MnSc2S4 (space group Fd-3m), (110) surface, ending in half a plane of S over half a plane of Sc, half a plane of S and MnScS2, from the bulk band edges | r2SCAN meta-GGA | electron affinity χ 4.6 eV
Sr2CuO5C(101) surface (space group I4/m), top layer Cu2O2, then O, from the bulk band edges | HSE06 hybrid DFT | electron affinity χ 2.4 eV